formula; space group; case; method; remark; result
Cr3Si-type Nb3Os; -; geometry optimized at the r²SCAN level; PBEsol + Boltzmann transport with a constant mean free path; the same calculation in r2SCAN missed its lab check; 295 K ordinary Hall coeff. (low field, − for electrons, + for holes) 0.601 ×10⁻¹⁰ m³/C
As1 Pd1 S1; P2_13; geometry optimized at the r²SCAN level; HSE06 + Boltzmann transport with a constant mean free path; "the same calculation in r2SCAN missed its lab check; the mean Hall coefficient's sign depends on the scattering that is assumed"; 295 K ordinary Hall coeff. (low field, − for electrons, + for holes) 6.14 ×10⁻¹⁰ m³/C
Pd4 Zr3; R-3; geometry optimized at the r²SCAN level; PBEsol + Boltzmann transport with a constant mean free path; "the same calculation in r2SCAN missed its lab check; a component's sign depends on the scattering that is assumed"; "low-field ordinary Hall constant at 295 K for a field applied along the a direction (positive if hole-like) 4.39 ×10⁻¹⁰ m³/C; ordinary weak-field Hall coefficient at 295 K with the field along the c axis (negative for electron-like carriers) 1.72 ×10⁻¹⁰ m³/C; direction-averaged ordinary low-field Hall coefficient RH at 295 K (negative for electrons) 3.50 ×10⁻¹⁰ m³/C"
C1 Re2; P6_3/mmc; geometry optimized at the r²SCAN level; r2SCAN + SOC + Boltzmann transport with a constant mean free path; "the same calculation in r2SCAN missed its lab check; so anisotropic that a polycrystal's value can lie far from the mean"; "low-field ordinary Hall constant at 295 K for a field applied along the a direction (positive if hole-like) 0.629 ×10⁻¹⁰ m³/C; ordinary weak-field Hall coefficient at 295 K with the field along the c axis (negative for electron-like carriers) -2.41 ×10⁻¹⁰ m³/C; direction-averaged ordinary low-field Hall coefficient RH at 295 K (negative for electrons) -0.384 ×10⁻¹⁰ m³/C"
Pt2 Si2 Y1; P4/nmm; geometry optimized at the r²SCAN level; LAK + Boltzmann transport with a constant relaxation time; the same calculation in r2SCAN missed its lab check on Hall coefficients for a constant mean free path; "low-field ordinary Hall constant at 295 K for a field applied along the a direction (positive if hole-like) 1.49 ×10⁻¹⁰ m³/C; ordinary weak-field Hall coefficient at 295 K with the field along the c axis (negative for electron-like carriers) 0.140 ×10⁻¹⁰ m³/C; direction-averaged ordinary low-field Hall coefficient RH at 295 K (negative for electrons) 1.04 ×10⁻¹⁰ m³/C"
B2 nickel beryllide; -; geometry optimized at the r²SCAN level; PBEsol + Boltzmann transport with a constant mean free path; "the same calculation in r2SCAN missed its lab check; the lattice has imaginary phonons at 295 K in one or more functionals; the mean Hall coefficient's sign depends on the scattering that is assumed"; 295 K ordinary Hall coeff. (low field, − for electrons, + for holes) -0.627 ×10⁻¹⁰ m³/C
Y3 Zn11; Immm; crystal structure from r²SCAN, cell edges a, b, c in order of increasing length; r2SCAN + Boltzmann transport with a constant relaxation time; "this method missed its lab check on Hall coefficients for a constant mean free path; a component's sign depends on the scattering that is assumed"; "low-field ordinary Hall constant at 295 K for a field applied along the a direction (positive if hole-like) 1.36 ×10⁻¹⁰ m³/C; low-field ordinary Hall constant at 295 K for a field applied along the b direction (positive if hole-like) -0.243 ×10⁻¹⁰ m³/C; ordinary weak-field Hall coefficient at 295 K with the field along the c axis (negative for electron-like carriers) 1.82 ×10⁻¹⁰ m³/C; direction-averaged ordinary low-field Hall coefficient RH at 295 K (negative for electrons) 0.980 ×10⁻¹⁰ m³/C"
Hg2 Na3; P4_2/mnm; geometry optimized at the r²SCAN level; r2SCAN + Boltzmann transport with a constant mean free path; "this method missed its lab check; the bands' parts of the mean Hall coefficient nearly cancel, so unequal scattering could change even its sign; so anisotropic that a polycrystal's value can lie far from the mean"; "low-field ordinary Hall constant at 295 K for a field applied along the a direction (positive if hole-like) 0.722 ×10⁻¹⁰ m³/C; ordinary weak-field Hall coefficient at 295 K with the field along the c axis (negative for electron-like carriers) -16.4 ×10⁻¹⁰ m³/C; direction-averaged ordinary low-field Hall coefficient RH at 295 K (negative for electrons) -5.00 ×10⁻¹⁰ m³/C"
Cu5 Zr1; F-43m; -; r2SCAN + Boltzmann transport with electron-phonon scattering; this method missed its lab check on Hall coefficients for a constant mean free path; "295 K ordinary Hall coeff. (low field, − for electrons, + for holes) -0.667 ×10⁻¹⁰ m³/C; phonon-limited Hall mobility μH at 295 K 2.0 cm² V⁻¹ s⁻¹"
Pt5AlP; P4/mmm; r2SCAN structure; HSE06 + Boltzmann transport with a constant mean free path; "the same calculation in r2SCAN missed its lab check; a component's sign depends on the scattering that is assumed"; "low-field ordinary Hall constant at 295 K for a field applied along the a direction (positive if hole-like) -0.014 ×10⁻¹⁰ m³/C; ordinary weak-field Hall coefficient at 295 K with the field along the c axis (negative for electron-like carriers) 6.29 ×10⁻¹⁰ m³/C; direction-averaged ordinary low-field Hall coefficient RH at 295 K (negative for electrons) 2.09 ×10⁻¹⁰ m³/C"
Ag5 O6 Pb2; P-31m; geometry optimized at the r²SCAN level; HSE06 + Boltzmann transport with a constant mean free path; the same calculation in r2SCAN missed its lab check; "low-field ordinary Hall constant at 295 K for a field applied along the a direction (positive if hole-like) -7.09 ×10⁻¹⁰ m³/C; ordinary weak-field Hall coefficient at 295 K with the field along the c axis (negative for electron-like carriers) -12.7 ×10⁻¹⁰ m³/C; direction-averaged ordinary low-field Hall coefficient RH at 295 K (negative for electrons) -8.96 ×10⁻¹⁰ m³/C"
B4 La1 Ru4; P4_2/n; geometry optimized at the r²SCAN level; r2SCAN + Boltzmann transport with a constant relaxation time; this method missed its lab check on Hall coefficients for a constant mean free path; "low-field ordinary Hall constant at 295 K for a field applied along the a direction (positive if hole-like) 9.80 ×10⁻¹⁰ m³/C; ordinary weak-field Hall coefficient at 295 K with the field along the c axis (negative for electron-like carriers) 2.34 ×10⁻¹⁰ m³/C; direction-averaged ordinary low-field Hall coefficient RH at 295 K (negative for electrons) 7.31 ×10⁻¹⁰ m³/C"
In3 S4; Fd-3m; geometry optimized at the r²SCAN level; r2SCAN + SOC + Boltzmann transport with a constant relaxation time; the same calculation in r2SCAN missed its lab check on Hall coefficients for a constant mean free path; 295 K ordinary Hall coeff. (low field, − for electrons, + for holes) -8.32 ×10⁻¹⁰ m³/C
Ba1 In2 Ir1; Cmcm; after r2SCAN structural relaxation, unit cell with a < c < b; r2SCAN + SOC + Boltzmann transport with a constant mean free path; "the same calculation in r2SCAN missed its lab check; a component's sign depends on the scattering that is assumed; so anisotropic that a polycrystal's value can lie far from the mean"; "low-field ordinary Hall constant at 295 K for a field applied along the a direction (positive if hole-like) 2.10 ×10⁻¹⁰ m³/C; low-field ordinary Hall constant at 295 K for a field applied along the b direction (positive if hole-like) 2.10 ×10⁻¹⁰ m³/C; ordinary weak-field Hall coefficient at 295 K with the field along the c axis (negative for electron-like carriers) 2.01 ×10⁻¹⁰ m³/C; direction-averaged ordinary low-field Hall coefficient RH at 295 K (negative for electrons) 2.07 ×10⁻¹⁰ m³/C"
Y1 Zn12; I4/mmm; geometry optimized at the r²SCAN level; r2SCAN + Boltzmann transport with a constant relaxation time; "this method missed its lab check on Hall coefficients for a constant mean free path; the mean Hall coefficient's sign depends on the scattering that is assumed"; "low-field ordinary Hall constant at 295 K for a field applied along the a direction (positive if hole-like) -2.10 ×10⁻¹⁰ m³/C; ordinary weak-field Hall coefficient at 295 K with the field along the c axis (negative for electron-like carriers) 0.785 ×10⁻¹⁰ m³/C; direction-averaged ordinary low-field Hall coefficient RH at 295 K (negative for electrons) -1.14 ×10⁻¹⁰ m³/C"
Al12 Re1; Im-3; geometry optimized at the r²SCAN level; PBEsol + Boltzmann transport with a constant relaxation time; the same calculation in r2SCAN missed its lab check on Hall coefficients for a constant mean free path; 295 K ordinary Hall coeff. (low field, − for electrons, + for holes) 7.88 ×10⁻¹⁰ m³/C